DFT results

La₆PoO₁₂ in No. 148
functional: HSE06
computed minimum vertical gap between the valence and conduction bands: 2.79 eV

MgGa₂Te₂Se₂ in No. 166
functional: r2SCAN+rVV10
shear modulus G: 19 GPa
Young's modulus: 47 GPa

Pr₈Ni₄O₁₇ in No. 5
functional: r2SCAN+U
cell volume per atom: 12.8 Å³/atom

CoFeN2 in P-4m2
functional: r2SCAN
E_f: 0.02 eV per atom

NiGa in No. 191
functional: PBEsol
bulk elastic modulus: 148 GPa

Cs2Se2S in Pmc21
functional: HSE06
computed band gap: 1.78 eV

HgPt₂O₆ in No. 58
functional: r2SCAN, intrinsic part, bands filled at 300 K
σ_SH (r2SCAN): 209 ħ/e S/cm
SHC for spin along the spin-current direction (r2SCAN): 183 ħ/e S/cm

Ge5As4P25 in P-1
functional: DD-r2SCANH with spin-orbit coupling
E_g^dir − E_g (DD-r2SCANH): 0.00 eV